First-principles data

Formula  Case  Functional  dTS(N–N) of the breaking bond [Å]  ν_imag of the transition state (magnitude, slab frozen) [cm⁻¹]  net Bader charge on the adsorbate in the activated complex [e]  ΔZPE‡ (forward) [eV]
N2H4(ad) → 2 NH2(ad) on Rh(111) (CH2CHCH2 precoverage: 3.0 nm⁻²)  1.01 nm² cell  rev-vdW-DF2  1.93  283  -0.08  -0.10